Calculated properties

unsupported (101) nanosheet comprising 5 cationic layers of t-Hf0.5Zr0.5O2 (P42/nmc), indexed with a = 3.6 Å, b = 3.6 Å, c = 5.2 Å, alternating Hf/Zr layers, coverage of 2 H2O per 45 Å² surface cell on each side
functional: r2SCAN+rVV10
remark: this method missed its lab check; the bare film is only metastable; it may have no barrier to the lower form; only metastable
total-energy change on adsorption per H2O added to the pristine slab (negative if stabilizing): -1.518 eV

a free-standing (100) film of 6 cation layers cut from polar orthorhombic (Pca21) ZrO2, polar axis c, with 2 NH3 taken up on each face per 26 Å² cell
functional: PBEsol on r2SCAN+rVV10 geometries
remark: not checked against measurements; the bare film is only metastable
total-energy change on adsorption per NH3 added to the pristine slab (negative if stabilizing): -0.841 eV